We ran DFT (r2SCAN) on an O atom (bonded to 2 Ga and 1 Zn; 3.17 Å from the defect) at interstitial H (charge -1; as H on metal; nearest metals Ga at 1.6 Å, Zn at 1.9 Å, Ga at 3.0 Å, Ga at 3.3 Å and Ga at 3.6 Å) in amorphous GaZnO_x (Ga/Zn = 2/1) (remark: not checked against measurements; a learned potential made the glass; usually not the lowest form at this charge; includes a lasting rearrangement of the glass; without the cell's charged background, about 0.2 eV higher per unit of positive charge; with the core hole its sign may differ) and found that its O 1s binding energy shift without final-state effects, relative to the O average in the defect-free film is 0.21 eV and its initial-state contribution to the O 1s binding energy shift, referenced to the same atom with no defect present is 0.10 eV. We ran DFT (r2SCAN) on an O atom (bonded to 1 In and 2 Ga; 3.75 Å from the defect) at interstitial H (charge +1; as a hydroxyl; nearest metals Zn at 2.4 Å, Zn at 2.4 Å, Zn at 2.6 Å, Ga at 2.8 Å and Zn at 2.8 Å) in amorphous In-Ga-Zn oxide (In:Ga:Zn = 1:3:6) (remark: not checked against measurements; a learned potential made the glass; includes a lasting rearrangement of the glass; without the cell's charged background, about 0.2 eV higher per unit of positive charge; with the core hole its sign may differ) and found that its O 1s binding energy shift without final-state effects, relative to the O average in the defect-free film is 0.25 eV and its initial-state contribution to the O 1s binding energy shift, referenced to the same atom with no defect present is 0.06 eV.